Simulation summary

Within r2SCAN+U+rVV10, MnPmCsBr6 [P312] is found to have a mean electron effective mass of 1.30 m_e.
Cu2La2CaO7 [I4/mmm] was studied in r2SCAN meta-GGA, where its mean electron effective mass equals 1.40 m_e.
NpRbCl5 [C2/c] was studied in r2SCAN+rVV10, where its mean electron effective mass equals 34.00 m_e.
Within r2SCAN meta-GGA, RuBi2O6 [C2/m] is found to have a mean electron effective mass of 3.00 m_e.
Within r2SCAN meta-GGA, Ca3CoN3 [P63/m] is found to have a mean electron effective mass of 9.80 m_e.
Within r2SCAN+U+rVV10, WK2Br4F2 [C2/m] is found to have a mean electron effective mass of 38.00 m_e.
Within r2SCAN+U, Ti3Mn5Ca3Sr5O24 [P1] is found to have a mean electron effective mass of 0.48 m_e.
C10H18O7 [P21] was studied in r2SCAN+rVV10, where its mean electron effective mass equals 8.80 m_e.
Within r2SCAN meta-GGA, Ca2NpO5 [C2/c] is found to have a mean electron effective mass of 4.80 m_e.
Within r2SCAN+rVV10, C12H9Br2O4P [Pc] is found to have a mean electron effective mass of 8.00 m_e.
Within r2SCAN meta-GGA, Ba2O2H2ICl [P3m1] is found to have a mean electron effective mass of 0.47 m_e.
Within r2SCAN+U, VGdO3 [Pc] is found to have a mean electron effective mass of 1.40 m_e.
C16H17NO3S [P-1] was studied in r2SCAN+rVV10, where its mean electron effective mass equals 13.00 m_e.
NbBr2Cl2 [Immm] was studied in r2SCAN+rVV10, where its mean electron effective mass equals 2.90 m_e.
Within r2SCAN meta-GGA, Sr2SiS4 [P2_1/m] is found to have a mean electron effective mass of 0.89 m_e.
Ni2O5S [I4_1/amd] was studied in r2SCAN+U, where its mean electron effective mass equals 6.10 m_e.